Computed values

Within r2SCAN+rVV10, Ag6MgBr8 in Fm-3m is found to have a splitting of the top two valence bands of 0.00 eV.

H₈K₂N₄Zn in P2₁/c, #14 was studied in r2SCAN, where its splitting of the top two valence bands equals 0.00 eV.

Within r2SCAN, Be₃N₂ in Ia-3, #206 is found to have a splitting of the top two valence bands of 0.00 eV.

Within r2SCAN, BaF₁₀Sn₂ in C2/c, #15 is found to have a splitting of the top two valence bands of 0.00 eV.

Li2SnSiS4 in Cm was studied in r2SCAN, where its splitting of the top two valence bands equals 0.73 eV.

BiNbO4 in Cmc21 was studied in r2SCAN, where its splitting of the top two valence bands equals 0.02 eV.

Within r2SCAN+rVV10, Cl₆Cs₃Cu₂K in P-3m1, #164 is found to have a splitting of the top two valence bands of 0.00 eV.

AlH₆Y in R-3m, #166 was studied in r2SCAN, where its splitting of the top two valence bands equals 0.00 eV.

Within r2SCAN+rVV10, Br₆MgSn₂ in C2/m, #12 is found to have a splitting of the top two valence bands of 0.01 eV.

Within r2SCAN, gamma-P3N5 in Imm2 is found to have a splitting of the top two valence bands of 1.47 eV.

lisitsynite (BKO₆Si₂) was studied in r2SCAN, where its splitting of the top two valence bands equals 0.00 eV.

Within r2SCAN+rVV10, C₂H₂N₁₀Rb₂ in P2₁/c, #14 is found to have a splitting of the top two valence bands of 0.00 eV.

Within r2SCAN, H₈Li₂NiSr in P-3m1, #164 is found to have a splitting of the top two valence bands of 2.07 eV.

Within r2SCAN, La₂O₁₂Se₃ in R-3c, #167 is found to have a splitting of the top two valence bands of 0.00 eV.

Within r2SCAN, F₈K₃Na₃Zn in R-3m, #166 is found to have a splitting of the top two valence bands of 0.00 eV.

Within r2SCAN, wurtzite-derived beta-CuGaO₂ is found to have a splitting of the top two valence bands of 0.00 eV.

Within r2SCAN, Li₈PoSb₂ in Immm, #71 is found to have a splitting of the top two valence bands of 0.00 eV.

Within r2SCAN, Ag₃O₄P in R3c, #161 is found to have a splitting of the top two valence bands of 0.21 eV.

Within r2SCAN+rVV10, BaCuAsS4 in I-4 is found to have a splitting of the top two valence bands of 0.49 eV.

KMgNaO₂ in C2/c, #15 was studied in r2SCAN, where its splitting of the top two valence bands equals 0.02 eV.

Within r2SCAN+rVV10, AsBiMg₂Rb₂ in P4mm, #99 is found to have a splitting of the top two valence bands of 0.00 eV.

Within r2SCAN+rVV10, Br₆NaTl₅ in C2/m, #12 is found to have a splitting of the top two valence bands of 0.15 eV.

Within r2SCAN+rVV10, BCsNa₂S₃ in Pmmn, #59 is found to have a splitting of the top two valence bands of 0.00 eV.

C₁₈H₁₃NO in C2/c, #15 was studied in r2SCAN+rVV10, where its splitting of the top two valence bands equals 0.00 eV.

CsLuO₈Se₂ in P-3, #147 was studied in r2SCAN, where its splitting of the top two valence bands equals 0.00 eV.

Within r2SCAN+rVV10, MoO₈WZr in P3m1, #156 is found to have a splitting of the top two valence bands of 0.00 eV.

Within r2SCAN, AcLaO₈Pa₂ in I-4m2, #119 is found to have a splitting of the top two valence bands of 0.20 eV.

C8H17NSSi in P-1 was studied in r2SCAN+rVV10, where its splitting of the top two valence bands equals 0.03 eV.

Within r2SCAN+rVV10, BaCuLaSeTe₂ in Cmcm, #63 is found to have a splitting of the top two valence bands of 0.01 eV.

Within r2SCAN, Ba2TaN3 in C2/c is found to have a splitting of the top two valence bands of 0.00 eV.

Br₃HgSc in R-3, #148 was studied in r2SCAN+rVV10, where its splitting of the top two valence bands equals 1.17 eV.

RbHf2(PO4)3 in R-3c was studied in r2SCAN, where its splitting of the top two valence bands equals 0.00 eV.